First-principles data

compound  symmetry  system  method  result  measured
1T-SnSe2  P-3m1, No. 164  2D form, 3 ML  DFT (LDA)  electron affinity 5.6 eV  SnSe2 (P-3m1): electron affinity 5.18 eV (n-type)
CV2  P-3m1, No. 164  neutral vacant vanadium site, +2.25% biaxial strain in the (0001) plane, 27-atom supercell  DFT-PBE  density of states within about 0.4 eV of the Fermi level 0.747 states/eV per atom  -
Al6TaTi  Cmmm, No. 65  neutral vacant Ta site, supercell of 32 atoms  DFT (r2SCAN)  density of states within about 0.4 eV of the Fermi level 0.307 states/eV per atom  -
rock-salt NaF(001) surface  Fm-3m, No. 225  thickness t = 7.0 Å  HSE06@PBE  electron affinity 1.0 eV  -
Al4AsPSb2  P-42m  -  DFT-PBEsol  volume 25 Å³/atom  -
TaTiSi4  F222, No. 22  -  r²SCAN+D3(BJ)-ATM  density of states within about 0.4 eV of the Fermi level 0.258 states/eV per atom  -
monoclinic NbAlO4(100) surface  -  thickness t = 17.5 Å  PBE0@PBE  electron affinity 3.4 eV  -
Ag4Al  R-3m  -  DFT (r2SCAN)  energy of formation 0.0 eV/atom  -
TaW3  Fm-3m  (110) surface, 4.5 Å film  DFT-PBEsol  density of states within about 0.2 eV of the Fermi level 0.891 states/eV per atom  -
CuAu4  R-3m, No. 166  Ag-on-Au substitution (next to 12 Au), on 1 of 28 sublattice sites  DFT-PBE  substitution energy -0.2 eV  -
ScInGa2Al4O12  P1  -  DFT-PBEsol  volume 11 Å³/atom  -
Na2MgCl4  Pbam  -  HSE06@PBE  theoretical smallest direct gap 6.411 eV  -